DFT results

Within r²SCAN-D4//ωB97X-D3(BJ), the unimolecular gas-phase decomposition of MoO<sub>2</sub>Cl(OH) to MoO<sub>2</sub>Cl + OH (remark: not checked against measurements) is found to have a bond dissociation energy (BDE) at 0 K of 4.66 eV.

Within B2GP-PLYP-D3(BJ)//ωB97X-D3(BJ), the gas-phase dissociation Hf(tBu)Cl3 → HfCl3 + tBu (remark: not checked against measurements) is found to have a bond dissociation energy (BDE) at 0 K of 3.07 eV.

Within B2GP-PLYP-D3(BJ)//ωB97X-D3(BJ), the AlCl2 + SH dissociation channel of the isolated AlCl2(SH) molecule (remark: not checked against measurements) is found to have a bond dissociation energy (BDE) at 0 K of 3.93 eV.

Within B2GP-PLYP-D3(BJ)//ωB97X-D3(BJ), the dissociation of ZrHF into ZrF and H in the gas phase (remark: not checked against measurements; a ground state's spin is unsure; spin-contaminated) is found to have a bond dissociation energy (BDE) at 0 K of 2.90 eV.

the gas-phase dissociation SnCl2(py) → SnCl2 + pyridine (py: pyridine) was studied in r²SCAN-D4//ωB97X-D3(BJ) (remark: not checked against measurements), where its bond dissociation energy (BDE) at 0 K equals 1.04 eV.

the dissociation of GeClBr<sub>2</sub> into GeBr<sub>2</sub> and Cl in the gas phase was studied in B2GP-PLYP-D3(BJ)//ωB97X-D3(BJ) (remark: not checked against measurements), where its bond dissociation energy (BDE) at 0 K equals 2.01 eV.

Within r²SCAN-D4//ωB97X-D3(BJ), the gas-phase dissociation Si(iPr)Cl3 → SiCl3 + iPr (remark: not checked against measurements) is found to have a bond dissociation energy (BDE) at 0 K of 3.33 eV.

Within r²SCAN-D4//ωB97X-D3(BJ), the unimolecular gas-phase decomposition of TiCl<sub>4</sub>(CO) to TiCl<sub>4</sub> + CO (remark: not checked against measurements) is found to have a bond dissociation energy (BDE) at 0 K of 0.03 eV.

the gas-phase dissociation TiCl2(NMe2)2 → TiCl(NMe2)2 + Cl was studied in B2GP-PLYP-D3(BJ)//ωB97X-D3(BJ) (remark: not checked against measurements), where its bond dissociation energy (BDE) at 0 K equals 4.76 eV.

Within ωB97M-V//ωB97X-D3(BJ), the gas-phase dissociation Hf(MeCp)2Me(OMe) → Hf(MeCp)Me(OMe) + MeCp (remark: not checked against measurements) is found to have a bond dissociation energy (BDE) at 0 K of 4.14 eV.

the gas-phase dissociation GaCl(NMe2)2 → Ga(NMe2)2 + Cl was studied in ωB97M-V//ωB97X-D3(BJ) (remark: not checked against measurements), where its bond dissociation energy (BDE) at 0 K equals 4.57 eV.

Within ωB97M-V//ωB97X-D3(BJ), the gas-phase dissociation MoCp2(NH2)2 → MoCp2(NH2) + NH2 (remark: not checked against measurements) is found to have a bond dissociation energy (BDE) at 0 K of 1.98 eV.

the unimolecular gas-phase decomposition of TeO<sub>2</sub>(OH)<sub>2</sub> to TeO<sub>2</sub>(OH) + OH was studied in B2GP-PLYP-D3(BJ)//ωB97X-D3(BJ) (remark: not checked against measurements), where its bond dissociation energy (BDE) at 0 K equals 2.79 eV.

the gas-phase dissociation SiH(NCO) → SiH + NCO was studied in CCSD(T)//ωB97X-D3(BJ) (remark: not checked against measurements), where its bond dissociation energy (BDE) at 0 K equals 4.70 eV.

Within r²SCAN-D4//ωB97X-D3(BJ), the gas-phase dissociation InCl3(thf) → InCl2(thf) + Cl (thf: tetrahydrofuran) (remark: not checked against measurements) is found to have a bond dissociation energy (BDE) at 0 K of 3.93 eV.

Within ωB97M-V//ωB97X-D3(BJ), the gas-phase dissociation Si(iBu)F2 → Si(iBu)F + F (remark: not checked against measurements) is found to have a bond dissociation energy (BDE) at 0 K of 5.02 eV.